{"compound": "hexagonal YLiSbH", "space_group": "P-6m2", "method": "GGA-PBE", "density [g/cm³]": 5.33, "energy above competing phases [meV/atom]": 43, "cohesive energy [eV/atom]": 3.47}
{"compound": "cubic Be3Ni4P", "space_group": "Im-3m", "method": "r²SCAN", "density [g/cm³]": 6.62, "energy above competing phases [meV/atom]": 42, "cohesive energy [eV/atom]": 4.60, "states at Fermi level [per eV per atom]": 0.46}
{"compound": "orthorhombic bismuth selenide chloride", "space_group": "Pnma", "method": "r²SCAN+rVV10", "density [g/cm³]": 6.42, "energy above competing phases [meV/atom]": 8, "cohesive energy [eV/atom]": 3.00}
{"compound": "Fe3Se5S", "space_group": "P2/m", "method": "r²SCAN", "density [g/cm³]": 6.86, "cohesive energy [eV/atom]": 3.60}
{"compound": "Ti6RhTe", "space_group": "Pm-3", "method": "GGA-PBE", "density [g/cm³]": 6.43, "energy above competing phases [meV/atom]": 40, "cohesive energy [eV/atom]": 5.37, "states at Fermi level [per eV per atom]": 1.00}
{"compound": "rhombohedral CoBaF6", "space_group": "R-3m", "method": "r²SCAN", "density [g/cm³]": 4.76, "energy above competing phases [meV/atom]": -147, "cohesive energy [eV/atom]": 4.38}
{"compound": "monoclinic diboron trioxide", "space_group": "C2/c", "method": "r²SCAN+rVV10", "density [g/cm³]": 2.43, "energy above competing phases [meV/atom]": 43, "cohesive energy [eV/atom]": 6.77, "measured": "B2O3 (amorphous): density 1.84 g/cm³ (commercial glass, from specific gravity); B2O3 (phase not stated): cohesive energy 6.18 eV per atom"}
{"compound": "monoclinic Pd2OHF3", "space_group": "P21", "method": "r²SCAN", "density [g/cm³]": 5.73, "energy above competing phases [meV/atom]": 64, "cohesive energy [eV/atom]": 3.47}
{"compound": "orthorhombic AuYSCl2", "space_group": "Pnma", "method": "r²SCAN", "density [g/cm³]": 5.30, "cohesive energy [eV/atom]": 4.40}
{"compound": "Lu2(CN2)3", "space_group": "P6/mmm", "method": "r²SCAN+D3", "density [g/cm³]": 4.27, "energy above competing phases [meV/atom]": 38}
{"compound": "triclinic Os2Li4O7", "space_group": "P-1", "method": "r²SCAN", "density [g/cm³]": 6.60, "energy above competing phases [meV/atom]": 31, "cohesive energy [eV/atom]": 4.92}
{"compound": "hexagonal MgLi2C", "space_group": "P63/mmc", "method": "r²SCAN", "density [g/cm³]": 1.82, "cohesive energy [eV/atom]": 2.92, "states at Fermi level [per eV per atom]": 0.03}
{"compound": "hexagonal Nb5B12", "space_group": "P6/mmm", "method": "GGA-PBE", "density [g/cm³]": 6.08, "energy above competing phases [meV/atom]": -31, "cohesive energy [eV/atom]": 7.14, "states at Fermi level [per eV per atom]": 0.20}
{"compound": "monoclinic Co3SrO6", "space_group": "C2/m", "method": "r²SCAN", "density [g/cm³]": 5.07, "energy above competing phases [meV/atom]": -30, "cohesive energy [eV/atom]": 5.04, "states at Fermi level [per eV per atom]": 0.22}
{"compound": "triclinic Fe2NiLi3O6", "space_group": "P-1", "method": "r²SCAN+U", "density [g/cm³]": 4.46, "energy above competing phases [meV/atom]": 25}
{"compound": "tetragonal Fe2RbF7", "space_group": "P4/mbm", "method": "r²SCAN+U", "density [g/cm³]": 3.71, "energy above competing phases [meV/atom]": 3}
{"compound": "monoclinic ThYKTe4", "space_group": "P21/m", "method": "r²SCAN+rVV10", "density [g/cm³]": 5.56, "energy above competing phases [meV/atom]": 46, "cohesive energy [eV/atom]": 4.61}
{"compound": "tetragonal Sr2CsBr5", "space_group": "I4/mcm", "method": "r²SCAN+rVV10", "density [g/cm³]": 4.35, "cohesive energy [eV/atom]": 3.85}
{"compound": "hexagonal SnCuHf", "space_group": "P63mc", "method": "r²SCAN", "density [g/cm³]": 10.88, "energy above competing phases [meV/atom]": -27, "cohesive energy [eV/atom]": 4.80, "states at Fermi level [per eV per atom]": 0.33}
{"compound": "trigonal BaLi2Te2", "space_group": "P-3m1", "method": "GGA-PBE", "density [g/cm³]": 4.27, "energy above competing phases [meV/atom]": 16}
{"compound": "HfTaCo2", "space_group": "Fm-3m", "method": "GGA-PBEsol", "density [g/cm³]": 13.66, "states at Fermi level [per eV per atom]": 0.84}
{"compound": "tetragonal sodium tetrahydroaluminate", "space_group": "I41/amd", "method": "r²SCAN", "density [g/cm³]": 1.18, "energy above competing phases [meV/atom]": 44, "cohesive energy [eV/atom]": 2.50, "measured": "NaAlH4 (phase not stated): density 1.28 g/cm³ (experimental density, tetragonal)"}
{"compound": "Fe7RhN", "space_group": "P4/mmm", "method": "r²SCAN", "density [g/cm³]": 8.01, "energy above competing phases [meV/atom]": 42, "cohesive energy [eV/atom]": 4.84, "states at Fermi level [per eV per atom]": 0.39}
{"compound": "triclinic VSb2O7H", "space_group": "P-1", "method": "r²SCAN+U", "density [g/cm³]": 5.54, "energy above competing phases [meV/atom]": 51}